DFT results

formula & symmetry & system & theory & lowest optical phonon at the zone centre (negative if imaginary) [cm⁻¹] \\
\hline
C$_2$As$_2$F$_{12}$N$_2$Te$_4$ & No. 14 & pressurized to 4 GPa & rVV10 & 22.45 \\
1T-PtSe2 & P-3m1 & +2.25% biaxial strain in the (0001) plane, other dimensions held & r2SCAN+D3(BJ) & 170.6 \\
CaPbSn$_2$O$_6$ & No. 25 & - & SevenNet-l3i5 (machine-learned potential) & 15.61 \\
BeCd4Te5 & I-4 & - & r2SCAN & 45.41 \\
WIrCu$_4$ & No. 216 & - & PET-OMAD-S (machine-learned potential) & 84.35 \\
ZrPd$_2$Ga & No. 194 & - & PET-MAD-S 1.6 (machine-learned potential) & 67.46 \\
Bi$_2$TaNbO$_8$ & No. 13 & - & SevenNet-l3i5+D3(BJ) (machine-learned potential) & 42.30 \\
USn & No. 166 & under uniaxial strain of +2.4% in the [0001] direction & PBEsol & 55.19 \\
Ga$_2$B$_4$As$_3$Sb$_3$ & No. 156 & - & PBEsol & 47.66 \\
wurtzite cadmium oxide & - & under uniaxial strain of +1% in the [11-20] direction & PET-OMat-S (machine-learned potential) & 64.92 \\
Mg$_3$BeN$_2$O & No. 123 & - & HISS & 187.7 \\
Ba$_2$Mn$_3$O$_5$ & No. 71 & - & SevenNet-0 (machine-learned potential) & 52.42 \\